Computed values

Crystal	System	Functional	Remark	Computed electronic band gap of the thin slab prior to the step, with surface states included [eV]	Computed Eg of the thin slab with adsorbed products, surface states included [eV]
Ge(100)-(2×1) saturated with coadsorbed OH and H (one of each per dimer, OH in a same-side arrangement along the row)	etch step (*Ge)2(*GeH)Ge(OH) + H2O(g) → (*Ge)2Ge(OH)2 + *GeH2 (H2O breaking the Ge-Ge dimer bond), Ge centre, initial d(Ge–O) = 1.80 Å, d(Ge–Ge) = 2.44, 2.45, 2.51 Å, breaking the bond initially 2.51 Å long, 1.28 nm² cell	r2SCAN+rVV10	its k-points omit Γ, so the gap may be too wide	1.40	1.47